Simulation summary

PET-OMat-S (machine-learned potential) gives ZnTeCl (P21/m) (remark: doubtful: it includes the strain energy of another functional's geometry) a ΔE_f of -0.70 eV/atom.
GFN1-xTB (tight binding) predicts that wurtzite gallium nitride (#186) (+1% strain applied along the [11-20] axis) has a strain-induced change in total energy of 0.592 meV/atom and a σ (uniaxial, tension positive) of 1.458 GPa.